{"formula": "normal spinel Mg2SnO4", "sg": "Fd-3m", "xc": "DFT-HSE06", "calculated VBM–CBM gap [eV]": 3.8}
{"formula": "Y3Ag2In3", "sg": "P-62m", "xc": "DFT-r2SCAN", "plasma energy ħω_p [eV]": 4.08, "root-mean-square Fermi velocity [×10⁵ m/s]": 5.49, "ρλ [×10⁻¹⁶ Ω m²]": 16.9, "minimum unscreened plasma frequency [eV]": 3.18, "plasma frequency along the direction where it is highest [eV]": 5.45, "best-axis ρλ [×10⁻¹⁶ Ω m²]": 9.65}
{"formula": "Nb3O2Cl5", "sg": "Pnnm", "xc": "DFT-HSE06", "calculated E_g (direct) [eV]": 1.83, "calculated E_g (with SOC) [eV]": 1.82}
{"formula": "C11H13N5O4", "sg": "P21", "xc": "DFT-HSE06", "calculated E_g (direct) [eV]": 4.66, "calculated E_g (with SOC) [eV]": 4.55}
{"formula": "MnNi5Pt6", "sg": "Cmmm", "xc": "DFT-r2SCAN", "magnetisation μ_0M [T]": 0.77, "degree of spin polarisation at the Fermi energy [%]": -57}
{"formula": "GdMnTeO6", "sg": "C2/c", "xc": "r2SCAN+U", "enthalpy of formation [eV atom⁻¹]": -2.2}
{"formula": "AgHgTeI", "sg": "R3m", "xc": "r2SCAN+rVV10", "average net Bader charge per Ag atom [e]": 0.28, "average net Bader charge per Hg atom [e]": 0.21, "average net Bader charge per Te atom [e]": -0.15, "average net Bader charge per I atom [e]": -0.34}
{"formula": "HfCoIr", "sg": "Imma", "xc": "DFT-r2SCAN", "average net Bader charge per Hf atom [e]": 1.65, "average net Bader charge per Co atom [e]": -0.11, "average net Bader charge per Ir atom [e]": -1.54}
{"formula": "HfNbRh6", "sg": "P-6m2", "xc": "DFT-r2SCAN", "ρ × λ (worst axis) [×10⁻¹⁶ Ω m²]": 9.01}
{"formula": "Cr2RhB2", "sg": "Immm", "xc": "DFT-r2SCAN", "V_zz(Cr) [×10²¹ V/m²]": -0.45, "chromium electric field gradient (EFG) asymmetry parameter": 0.23, "Cr NQCC (absolute value) [MHz]": 1.62, "max. NQR freq. (Cr) [MHz]": 0.815, "V_zz(Rh) [×10²¹ V/m²]": 11.1, "rhodium electric field gradient (EFG) asymmetry parameter": 0.59}
{"formula": "K3Ca2TaO6", "sg": "C2/m", "xc": "DFT-r2SCAN", "3p orbital population per K atom (occupied states)": 6.0, "K 3p-band center vs. VBM (occupied states) [eV]": -12.24, "5d orbital population per Ta atom (occupied states)": 2.4, "Ta 5d-band center vs. VBM (occupied states) [eV]": -2.68, "2p orbital population per O atom (occupied states)": 5.2, "O 2p-band center vs. VBM (occupied states) [eV]": -1.27}
{"formula": "Fr2CuVS4", "sg": "Fddd", "xc": "r2SCAN+rVV10", "V_zz(V) [×10²¹ V/m²]": -1.19, "vanadium electric field gradient (EFG) asymmetry parameter": 0.82, "V NQCC (absolute value) [MHz]": 1.49, "max. NQR freq. (V) [MHz]": 0.297, "V_zz(S) [×10²¹ V/m²]": -3.39, "sulfur electric field gradient (EFG) asymmetry parameter": 0.82}
{"formula": "Sr2PbBiP", "sg": "P21/m", "xc": "r2SCAN shifted to the HSE06 gap+SOC", "b-axis refractive index at 589 nm": 1.74, "589 nm refractive index for polarization 23° off the c-axis": 3.21, "index of refraction at 589 nm along a principal axis tilted 10° from a": 3.86}
{"formula": "LiPdIrF6", "sg": "P-31c", "xc": "DFT-r2SCAN", "enthalpy of formation [eV atom⁻¹]": -1.9}
{"formula": "Co(NH3)6(SeCN)Cl2", "sg": "C2/m", "xc": "r2SCAN+rVV10", "shortest N–H distance [Å]": 1.02, "shortest C–N distance [Å]": 1.17, "shortest C–Se distance [Å]": 1.80, "shortest Co–N distance [Å]": 1.94, "shortest H–Cl distance [Å]": 2.19}
{"formula": "PtCu12Au3", "sg": "P4/mmm", "xc": "DFT-r2SCAN", "enthalpy of formation [eV atom⁻¹]": -0.1}
{"formula": "ScPdAgAu", "sg": "I-4m2", "xc": "DFT-r2SCAN", "small-sphere absorption in water over the 400–700 nm range [μm²/μm³]": 13, "small-sphere absorption in water over the 700–1350 nm range [μm²/μm³]": 5.7}
{"formula": "Rh5Ir3", "sg": "Pmm2", "xc": "DFT-r2SCAN", "enthalpy of formation [eV atom⁻¹]": 0.0}
{"formula": "C18H24CuN6O10", "sg": "P-1", "xc": "r2SCAN+rVV10", "local magnetic moment on Cu [μB]": 0.71}
{"formula": "NiRuAs4", "sg": "P2/m", "xc": "DFT-r2SCAN", "average net Bader charge per Ni atom [e]": 0.13, "average net Bader charge per Ru atom [e]": 0.04, "average net Bader charge per As atom [e]": -0.04}
{"formula": "ScCo2Si2", "sg": "I4/mmm", "xc": "DFT-r2SCAN", "modulus of rigidity (G) [GPa]": 106, "Young's modulus [GPa]": 263, "Poisson's ratio ν": 0.24, "density [g/cm³]": 5.43, "bulk modulus [GPa]": 172, "A_U": 0.10}
{"formula": "NiAl2S4", "sg": "P4122", "xc": "DFT-r2SCAN", "average net Bader charge per Ni atom [e]": 0.89, "average net Bader charge per Al atom [e]": 2.35, "average net Bader charge per S atom [e]": -1.40}
{"formula": "TiTa5W2", "sg": "I4/mmm", "xc": "DFT-r2SCAN", "average volume per atom [Å3/atom]": 17}
{"formula": "LaYAlGe", "sg": "Amm2", "xc": "DFT-r2SCAN", "plasma energy ħω_p [eV]": 2.79, "root-mean-square Fermi velocity [×10⁵ m/s]": 3.89, "ρλ [×10⁻¹⁶ Ω m²]": 26.1, "minimum unscreened plasma frequency [eV]": 2.03, "plasma frequency along the direction where it is highest [eV]": 3.73, "best-axis ρλ [×10⁻¹⁶ Ω m²]": 16.3}